Calculated properties

* cubic Fe5Co3 (space group Im-3m): OFR2 magnetic moment 2.32 μ_B/atom
* Hf2BBi (space group P63/mmc): DFT (r2SCAN) magnetic moment 0.00 μ_B/atom
* rhombohedral Ti4CH3 (space group R-3m): DFT (r2SCAN) magnetic moment 0.00 μ_B/atom
* hexagonal ZrTaB4 (space group P6/mmm): DFT (r2SCAN) magnetic moment 0.00 μ_B/atom
* hexagonal Ba3NiIr2O9 (space group P63/mmc): DFT (r2SCAN) magnetic moment 0.40 μ_B/atom
* triclinic Li3Sb17S27 (space group P1): r²SCAN+rVV10 magnetic moment 0.00 μ_B/atom
* NaYO2 (space group R-3m): DFT (r2SCAN) magnetic moment 0.00 μ_B/atom
* trigonal Hf3Co8In (space group P3m1): DFT (r2SCAN) magnetic moment 0.87 μ_B/atom
* monoclinic double perovskite Sr2NiTeO6: hybrid DFT (HSE06) magnetic moment 0.00 μ_B/atom
* Sr2MgWO6 (space group I4/m): hybrid DFT (HSE06) magnetic moment 0.00 μ_B/atom
* TcFeSi (space group P3m1): DFT (r2SCAN) magnetic moment 0.00 μ_B/atom
* monoclinic CaTe3O8 (space group C2/c): r²SCAN+rVV10 magnetic moment 0.00 μ_B/atom
* chalcopyrite AGS (space group I-42d): DFT (r2SCAN) magnetic moment 0.00 μ_B/atom
* orthorhombic Sc4SnS2 (space group Cmcm): r²SCAN+rVV10 magnetic moment 0.00 μ_B/atom
* rhombohedral CuSiAsTe (space group R3m): r²SCAN+rVV10 magnetic moment 0.00 μ_B/atom
* orthorhombic Sc2BiTe (space group Pbcm): DFT-PBEsol magnetic moment 0.00 μ_B/atom